First-principles data

| Formula | System | Theory | Remark | Result |
|---|---|---|---|---|
| SiMe3Cl adsorbed on Ir(111), with a quarter layer of O in fcc hollows (2×2) | coverage 0.98 per nm², intact | r2SCAN+rVV10 | at best metastable, as a reacted form is lower in r2SCAN+rVV10 | shortest bond from adsorbate Cl to surface Ir 2.53 Å; largest-magnitude change in Si-Cl bond length on adsorption (signed) 0.073 Å |
| AlMe2Cl adsorbed on bare IrO2(110) | coverage 0.83 per nm², intact | rev-vdW-DF2 | the thin slab distorts; at best metastable, as a reacted form is lower in r2SCAN+rVV10 | shortest bond from adsorbate Cl to surface Ir 2.35 Å |